At the hybrid DFT (HSE06) level, Lu3AlC2F4 (Cm, monoclinic) shows a calculated lowest direct bandgap of 2.393 eV.

At the hybrid DFT (HSE06) level, Pb2Zn2SSe3 (R3m, rhombohedral) (in the Hg2Zn2SSe3 lattice) shows a calculated lowest direct bandgap of 1.499 eV.

According to GW (G₀W₀@PBEsol), Ba2ScO3Cl (P4/nmm) has a calculated lowest direct bandgap of 5.099 eV.

At the hybrid DFT (HSE06) level, GaSb (R-3m, rhombohedral) (remark: doubtful) shows a calculated lowest direct bandgap of 0.701 eV. Measurements on GaSb (zincblende, F-43m) find a band gap of 0.73 eV (300 K).